First-principles data

a test of r2SCAN+rVV10's magnetic order (no splitting calculated) predicts that Ti2ClF5 [Amm2] has a mean altermagnetic splitting in HSE06 of 0.000 eV.
DFT-PBE gives Nb4IrB4 [C2/m] (non-spin-polarized) a density of 9.44 g/cm³, a cohesive energy of 7.44 eV/atom and a states at Fermi level of 0.35 per eV per atom.
G₀W₀@r2SCAN predicts that SrTeO3 [R3m] has a least direct gap by G0W0 from r2SCAN of 3.02 eV and an excess of the least direct gap over the band gap by G0W0 from r2SCAN of 0.00 eV.
DFT (r2SCAN) predicts that La3Cd2Al7 [R-3m] has an energy above competing phases of 37 meV/atom.
r2SCAN+U predicts that CoFe2F6 [P4_2/mnm] has a volume of 12 Å³/atom.
r2SCANh gives Na2PdH2 [I4/mmm] a formation energy of -0.4 eV/atom.
r2SCAN+rVV10 gives Ca4Pb3Te2I10 [P-3m1] a density of 5.11 g/cm³, an energy above competing phases of 4 meV/atom and a cohesive energy of 3.37 eV/atom.
TASK gives Ca5(BO3)3F [Cm] a computed excess of the least direct gap over the band gap in TASK of 0.00 eV.
DFT-PBE gives CuZr4Se8 [F-43m] a density of 5.43 g/cm³, an energy above competing phases of 27 meV/atom, a cohesive energy of 5.02 eV/atom and a states at Fermi level of 0.33 per eV per atom.
spin-polarised G₀W₀@HSE06 gives CuMnF4 [C2/m] (start: HSE06) a margin from the conduction edge up to the lowest empty d level by G0W0 from HSE06 of 0.00 eV.
DFT (r2SCAN) gives Na4CO4 [I-42m] a volume of 14 Å³/atom.
r2SCAN+rVV10 predicts that Na2PtGe [P63/mmc] has a density of 6.28 g/cm³, a cohesive energy of 3.43 eV/atom and a states at Fermi level of 0.463 per eV per atom.